DFT results

Calculations on the gas-phase ion-pair formation e⁻ + GaMe2(hfac) → GaMe2⁺ + hfac⁻ + e⁻ (hfac: hexafluoroacetylacetonato) with PBE0-D3(BJ)//ωB97X-D3(BJ) (remark: not checked against measurements) yield a thermochemical threshold energy at 0 K of 6.73 eV.
Calculations on Au on the C site in 3C-carborundum with DD-RSH-CAM yield a distance from the Au atom to its nearest neighbour, Si (charge +3) of 2.32 Å, a displacement of the Au atom from the lattice site (charge +3) of 0.01 Å, a distance from the Au atom to its nearest neighbour, Si (charge +2) of 2.30 Å, a displacement of the Au atom from the lattice site (charge +2) of 0.13 Å, a distance from the Au atom to its nearest neighbour, Si (charge +1) of 2.30 Å and a displacement of the Au atom from the lattice site (charge +1) of 0.29 Å.
Calculations on HfCl4 adsorbed on a full inhibitor layer of methanesulfonic acid (bound by MeSO3H → CH3SO3* + ½ H2; 5.4 per nm²) on clean Cu(111) surface (1.48 nm² cell) with r2SCAN+rVV10 (remark: not checked against measurements; the reference layer relaxed to a lower form) yield a molecular adsorption energy (negative if bound) of -1.06 eV.
With r2SCAN+rVV10, we obtain for trimethylaluminum (TMA) adsorbed on clean Ti(0001) (coverage 0.84 per nm², intact) (remark: this method missed its lab check; the slab's magnetism is unchecked; the slab's magnetism is probably much exaggerated; counts from the monomer, though the vapour can be largely dimers; at best metastable, as a reacted form is lower in r2SCAN+rVV10) an adsorption energy (negative if bound) of -2.37 eV.
With r2SCAN+rVV10, we obtain for an O atom (in a molecule with no bond to the surface; bonded to C and Si; one of 4 alike) of intact adsorbed Si(OEt)4 on amorphous SiO2 surface with Si-CH3 species at an areal density of 4.1 nm⁻² (coverage 0.69 per nm²) (remark: one small patch, and a learned potential made the glass) a bond length O-C of 1.43 Å, a bond length O-Si of 1.62 Å and a height above the adsorbate-free surface's top heavy atom of -0.2 Å.
Calculations on the reaction 1/2 H2(g) → H(surface) on H-covered Mo(110) at a coverage of 3.6 H atoms/nm², starting from the clean surface (0.84 nm² cell) with RPBE//r2SCAN+rVV10 (remark: r2SCAN+rVV10 missed its lab check) yield a mean reaction energy (from zero up to this coverage) of -0.59 eV and a mean reaction energy (from 1.2 per nm² up to this coverage) of -0.59 eV.
With PBEsol ΔSCF on r2SCAN+rVV10 geometries, we obtain for a surface Hf atom (bonded to 6 O, and to O of the adsorbate; 1.8 Å below the adsorbate-free surface's top heavy atom; one of 2 alike) beside reacted CO2 (turned into CHO3 (with OH from the slab, on Hf)) on hydroxylated (-111) surface of monoclinic HfO2 with 2.3 terminal and 2.3 bridging OH groups per nm² (coverage 0.76 per nm²) (remark: its lab check passed, but had no case like this; its calibration, in a metal, may not carry over; other products may be lower; less sure for a transition metal in a compound) a core-level Hf 4f7/2 binding energy (from the vacuum level of the adsorbate-free surface, calibrated to one measured line) of 21.08 eV.
With RPBE//r2SCAN+rVV10, we obtain for the reaction C4H9S* → C4H8 + SH* at a full inhibitor layer of butanethiol (bound by BuSH → C4H9S* + ½ H2; 6.1 per nm²) on bare Co(0001) (1.47 nm² cell) (remark: r2SCAN+rVV10 missed its lab check on layers' densities and losses) a reaction energy (to the adsorbed products) of 0.39 eV, a reaction energy (to the separated products) of -0.11 eV and a desorption energy of the gaseous product of -0.50 eV.